Computed values

Crystal & Symmetry & Case & Functional & Result \\
\hline
Pd2AuSbSn & P3m1 & - & BLYP & formation energy per atom -0.23 eV/atom \\
RhO$_{2}$ & P4$_{2}$/mnm, #136 & pressure: 3 GPa & DFT-r2SCAN & out-of-plane (c-axis) ρλ product 12.22 10⁻¹⁶ Ω m² \\